Computed values

Compound	Space group	Case	Theory	Remark	Result	experiment
Y2CuGeBi	P63/mmc	(0001) surface	r2SCAN meta-GGA	-	γ_surf 1.26 J m-2	-
In6MoO12 (indium molybdenum oxide)	R-3, No. 148	-	r2SCAN meta-GGA	-	ε_elec from r2SCAN 5.19	-
ZrTa3C4 (zirconium tantalum carbide)	Cmmm, No. 65	-	r2SCAN meta-GGA	-	calculated energy gap 0.00 eV	-
ZrS2 (zirconium sulfide)	P-3m1, No. 164	-	HSE06+D3	-	ΔHf -1.75 eV per atom	formation enthalpy -135.3 kcal/mol (298 K)
Pm3Si5 (promethium silicide)	Fdd2, No. 43	-	r2SCAN meta-GGA	-	ΔHf -0.74 eV per atom	-
intermetallic MnFe	Pmma, No. 51	-	r2SCAN meta-GGA	-	volumetric mass density 6.88 g/cm3; formation energy ΔEcp relative to the most competing phases 138 meV per atom; cohesive energy per atom 3.81 eV per atom; density of states at the Fermi level 0.57 per eV per atom	-
Hf8Zr7WO32 (hafnium zirconium tungsten oxide)	P1, No. 1	-	r2SCAN meta-GGA	the magnetic order is undecided	magnetic moment per atom 0.04 μB per atom	-
SrZr2O5 (strontium zirconium oxide)	Pnma, No. 62	-	HSE06 hybrid DFT	-	magnetic moment per atom 0.00 μB per atom	-
BaLaAgSe3 (barium lanthanum silver selenide)	Cmcm, No. 63	(001) surface plane	r2SCAN+rVV10	-	γ_surf 0.71 J m-2	-
CdIn4As4S	R3m, No. 160	start: HSE06	GW (G₀W₀@HSE06)	-	calculated energy gap 0.59 eV	-
MnSi2 (manganese silicide)	P4/mmm, No. 123	(102) surface plane	r2SCAN meta-GGA	-	workfunction 4.57 eV	-
BiGa2Se4	P4/nnc	start: r²SCAN	G₀W₀@r2SCAN	-	lowest direct Eg^QP (G0W0 from r2SCAN) 3.13 eV; minimum direct gap minus fundamental gap from G0W0 on top of r2SCAN 0.05 eV	-
intermetallic Na3Ba7Ir2	Cmmm, No. 65	-	r2SCAN meta-GGA	-	magnetic moment per atom 0.00 μB per atom	-
CuNbTe2 (copper niobium telluride)	P2_1/m, No. 11	(10-1) surface plane	r2SCAN+rVV10	-	workfunction 4.62 eV	-
Nb6Zn7	R-3m	(01-12) surface	r2SCAN meta-GGA	-	workfunction 4.22 eV	-
Mg2GaPN4	Pmn2_1, No. 31	-	r2SCAN meta-GGA	-	ε_elec from r2SCAN 4.34	-
intermetallic MnSn2	I4/mcm, No. 140	(111) surface plane	r2SCAN meta-GGA	-	workfunction 4.15 eV	-
CdBeSe2 (cadmium beryllium selenide)	Pna2_1, No. 33	V_Cd^0 defect, Cd-rich	r2SCAN+rVV10	-	defect formation energy 3.81 eV	-
CsLaCdTe3	Cmcm	-	HSE06 hybrid DFT	-	calculated minimum vertical gap between the valence and conduction bands 2.45 eV; calculated band gap in the presence of spin-orbit coupling 2.15 eV	-
ScGa8V7O24	P-3m1	-	r2SCAN+U	-	calculated energy gap 1.12 eV	-
SrCoRuO5 (strontium cobalt ruthenium oxide)	C2/c, No. 15	-	r2SCAN+U	-	calculated minimum vertical gap between the valence and conduction bands 0.81 eV	-
ZnInAsSe	R3m	neutral Se vacancy	r2SCAN meta-GGA	-	total magnetic moment difference (cell with one vacancy minus perfect cell) 0.00 μ_B	-
double perovskite Sr2AlNbO6	-	-	G₀W₀@r2SCAN	-	calculated smallest vertical QP gap minus fundamental QP gap (G₀W₀ without e–h interaction) 0.00 eV	-
Na2HfSe3 (sodium hafnium selenide)	C2/m, No. 12	-	HSE06 hybrid DFT	-	calculated minimum vertical gap between the valence and conduction bands 2.56 eV; calculated band gap in the presence of spin-orbit coupling 2.22 eV	-